Computed values

r2SCAN meta-GGA gives Sr₃VSb₃ (P2₁/c, #14) a largest atomic magnetic moment of 2.12 Bohr magnetons, a volume magnetization μ0M of 0.10 T and an E(lowest non-FM order) − E(FM) of 2 meV per magnetic atom. r2SCAN meta-GGA gives CaTcO₃ (R3̄c, #167) a largest atomic magnetic moment of 1.52 Bohr magnetons, a volume magnetization μ0M of 0.00 T and an E(lowest non-FM order) − E(FM) of -278 meV per magnetic atom. r2SCAN meta-GGA gives FeN (iron mononitride) (P6₃/mmc, #194) a largest atomic magnetic moment of 3.35 Bohr magnetons, a volume magnetization μ0M of 0.00 T, an abs(P(EF)) of 0.00 % and an E(lowest non-FM order) − E(FM) of -183.5 meV per magnetic atom. HSE06 hybrid DFT predicts that BaMgFe₄O₈ (P3̄1m, #162) has a largest atomic magnetic moment of 3.70 Bohr magnetons, a volume magnetization μ0M of 0.00 T and an E(lowest non-FM order) − E(FM) of -308 meV per magnetic atom.